* SiO2/GaN (polar faces), added F atom (bonded to 1 Ga at 1.77 Å; 1.0 Å into the amorphous SiO2 from the interface at the Ga face (0001) of GaN) at an O vacancy with added 2 F (charge 0; 0.9 Å into the amorphous SiO2 from the interface at the Ga face (0001) of GaN) in a stack: r²SCAN ΔSCF on HSE06 geometries (remark: atoms' shifts narrowly missed their lab check; one small model of the interface) F 1s BE referenced to the GaN VBM (calibrated to a single experimental peak) 682.22 eV
* AlN (0001) face with adsorbed fluorine (F/top-layer Al atomic ratio = 0.75), surface F atom (bonded to Al, and to Ga of the adsorbate; 0.1 Å below the adsorbate-free surface's top heavy atom) beside intact adsorbed GaMe3, 1.00 nm⁻² coverage: r²SCAN ΔSCF on r²SCAN+rVV10 geometries (remark: its lab check passed, but had no case like this; the slab has an unscreened polarization field; the slab's own field lowers the top's lines by roughly 0.55 eV against the substrate's; at best metastable, as a reacted form is lower; a bond of the surface opens) F 1s BE (vs. E_vac of the adsorbate-free surface, one-point calibration to experiment) 692.19 eV
* fluorine-passivated Si(100)-2×1 surface with a single F on every dimer atom, surface F atom (bonded to Ta of the adsorbate; 0.9 Å above the adsorbate-free surface's top heavy atom) beside reacted Ta(NMe2)5 (split into C8H24FN4Ta (with F from the slab, with no bond to the surface) and C2H6N (on Si)), 0.85 nm⁻² coverage: PBEsol ΔSCF on r²SCAN+rVV10 geometries (remark: its lab check passed, but had no case like this; other products may be lower) F 1s BE (vs. E_vac of the adsorbate-free surface, one-point calibration to experiment) 689.73 eV
* pristine platinum (111) substrate, F atom (in F5W; bonded to W; F-W 1.87 Å) of the adsorbed product of the step WF6 → WF5* + F*, 0.94 nm⁻² coverage: RPBE ΔSCF on r²SCAN+rVV10 geometries (remark: its lab check passed, but had no case like this; the program warned about the relaxation's electronic state; the product may have lower forms; a charge-transfer final state, so the main line may lie higher) F 1s binding energy (referenced to the Fermi level, calibrated to one measured line) 683.58 eV
* (101)-oriented α-cristobalite SiO2 with surface concentrations of 2.4 × 10¹⁴ OSi(CH3)3/cm² and 2.4 × 10¹⁴ OH/cm², F atom (in a molecule with no bond to the surface; bonded to Cl; accepting an H bond from O; one of 2 alike) of intact adsorbed ClF3, 0.61 nm⁻² coverage: r²SCAN ΔSCF on r²SCAN+rVV10 geometries (remark: its lab check passed, but had no case like this; one of several forms of this termination; at best metastable, as a reacted form is lower) F 1s BE (vs. E_vac of the adsorbate-free surface, one-point calibration to experiment) 690.20 eV
* hydroxylated MgO(111), with 13.1 bridging OH per nm², F atom (bonded to W; one of 6 alike) of intact adsorbed WF6, coverage 1.09 per nm²: PBEsol ΔSCF on r²SCAN+rVV10 geometries (remark: its lab check passed, but had no case like this; at best metastable, as a reacted form is lower; a bond of the surface opens; less sure, as electrons probably drifted into a level that the hole pulls down) F 1s BE (vs. E_vac of the adsorbate-free surface, one-point calibration to experiment) 687.26 eV
* bare θ-TaN(0001), ending in Ta, F atom (in C5HF6O2; bonded to C; one of 6 alike) of reacted hexafluoroacetylacetone (enol) (split into C5HF6O2 (on Ta) and H (on Ta)), coverage 1.12 per nm²: RPBE ΔSCF on r²SCAN+rVV10 geometries (remark: its lab check passed, but had no case like this; the surface is metastable, as it has a lower form; other products may be lower) F 1s binding energy (referenced to the Fermi level, calibrated to one measured line) 687.09 eV
* fluorinated m-HfO2(-111) at a coverage of 18.3 F atoms nm⁻², surface F atom (bonded to 2 Hf; level with the adsorbate-free surface's top heavy atom; one of 2 alike) beside intact adsorbed HfCp(NMe2)3, 0.76 nm⁻² coverage: PBEsol ΔSCF on r²SCAN+rVV10 geometries (remark: its lab check passed, but had no case like this; the surface is metastable, as it has a lower form; a bond of the surface opens) F 1s BE (vs. E_vac of the adsorbate-free surface, one-point calibration to experiment) 692.87 eV
* bare C54-TiSi2(001), F atom (bonded to C, and to Ti of the surface) of intact adsorbed CH3F, coverage 0.64 per nm²: r²SCAN ΔSCF on r²SCAN+rVV10 geometries (remark: its lab check passed, but had no case like this; the thin slab distorts; the surface is metastable, as it has a lower form) F 1s binding energy (referenced to the Fermi level, calibrated to one measured line) 687.83 eV
* bare β-Si3N4(0001), F atom (bonded to Si of the surface; one of 2 alike) of reacted CHF3 (split into CHF (on N) and 2 × F (on Si)), coverage 0.67 per nm²: PBEsol ΔSCF on r²SCAN+rVV10 geometries (remark: its lab check passed, but had no case like this; the surface is metastable, as it has a lower form; other products may be lower) F 1s BE (vs. E_vac of the adsorbate-free surface, one-point calibration to experiment) 691.37 eV
* bare monoclinic ZrO2(-111), F atom (bonded to W; F-W 1.85 Å) of intact adsorbed WF6, coverage 0.75 per nm²: PBEsol ΔSCF on r²SCAN+rVV10 geometries (remark: its lab check passed, but had no case like this; at best metastable, as a reacted form is lower; less sure, as electrons probably drifted into a level that the hole pulls down) F 1s BE (vs. E_vac of the adsorbate-free surface, one-point calibration to experiment) 690.56 eV
* fluorinated anatase TiO2(101) slab with F densities of 5.2 nm⁻² (terminal) and 5.2 nm⁻² (bridging), surface F atom (bonded to Ti, and to Hf of the adsorbate; level with the adsorbate-free surface's top heavy atom) beside intact adsorbed HfCl4, 0.86 nm⁻² coverage: PBEsol ΔSCF on r²SCAN+rVV10 geometries (remark: its lab check passed, but had no case like this) F 1s BE (vs. E_vac of the adsorbate-free surface, one-point calibration to experiment) 691.28 eV
* Si4O5N2 layer on the (001) surface of silicon, added F atom (bonded to 1 Si at 1.58 Å; 3.9 Å into the amorphous Si4O5N2 from the interface) at an O vacancy with added F (charge -1; 2.1 Å into the amorphous Si4O5N2 from the interface) in a stack: HSE06 ΔSCF (remark: atoms' shifts narrowly missed their lab check; one small model of the interface) F 1s BE (vs. Si VBM, calibrated to one measured peak) 685.39 eV
* bare Cu(111), F atom (bonded to Ga) of intact adsorbed GaF3, coverage 1.14 per nm²: PBEsol ΔSCF on r²SCAN+rVV10 geometries (remark: its lab check passed, but had no case like this) F 1s binding energy (referenced to the Fermi level, calibrated to one measured line) 683.20 eV
* clean (10-10) surface of wurtzite ZnO, F atom (in F5W; bonded to W; F-W 1.83 Å; one of 3 alike) of the adsorbed product of the step WF6 → WF5* + F*, 0.75 nm⁻² coverage: PBEsol ΔSCF on r²SCAN+rVV10 geometries (remark: its lab check passed, but had no case like this; the product may have lower forms; less sure, as electrons probably drifted into a level that the hole pulls down) F 1s BE (vs. E_vac of the adsorbate-free surface, one-point calibration to experiment) 690.91 eV
* hydroxylated α-Al2O3(0001), with 5.1 terminal OH and 5.1 bridging OH per nm², F atom (bonded to Al of the surface; accepting an H bond from O) of reacted HF (split into F (on Al) and H2O (with OH from the slab, with no bond to the surface)), coverage 0.73 per nm²: PBEsol ΔSCF on r²SCAN+rVV10 geometries (remark: its lab check passed, but had no case like this; other products may be lower) F 1s BE (vs. E_vac of the adsorbate-free surface, one-point calibration to experiment) 690.96 eV